First-principles data

rock-salt TlCl (Fm-3m), -2% biaxial strain in the (110) plane by HSE06 hybrid DFT (remark: without LO-TO splitting) -> ω<sub>max</sub>(Γ) 78 cm-1; vs experiment: unstrained TlCl (Pm-3m): zone-centre TO phonon = 60.4 cm⁻¹ (low temperature)
ordered SnS<sub>0.4</sub>Se<sub>0.4</sub>Te<sub>0.2</sub> (No. 160) by PET-OMat-S (machine-learned potential) -> ΔH<sub>f</sub> -0.40 eV per atom
WMn<sub>2</sub>Ge (No. 123), +2.25% biaxial strain parallel to (001), zero out-of-plane strain by r2SCAN-L -> 589 nm reflectivity 61.64 %, real part of the complex refractive index at 589 nm 3.571, extinction coefficient κ (λ = 589 nm) 4.043, real part of the complex refractive index at 193 nm 1.463, extinction coefficient κ (λ = 193 nm) 2.715
AgInSiSe<sub>4</sub> (No. 82) by WC -> calculated E<sub>gap</sub> 1.09 eV